## N on C's site near the interface of nitrided SiO2 on the polar faces of 4H-SiC, 1.4 Å into the 4H-SiC from interface 1, the Si face, (0001), of 4H-SiC against nitrided SiO2
DFT-HSE06 results
remark: one site in one model; this method missed its lab check
transition level above valence band of 4H-SiC (+1/-1): 3.13 eV

## near-interfacial O_i defect in the Al2O3-on-4H-SiC(0001) structure, 5.2 Å from interface 2 on the amorphous Al2O3 side, C face (000-1) of 4H-SiC, q = 0: 2 Al bonds, q = -2: 3 Al bonds
HISS results
remark: one site in one model; a metastable level in HSE06; the defect moves or rebonds away from this site; the same calculation in HSE06 missed its lab check
transition level above valence band of 4H-SiC (0/-1): 1.45 eV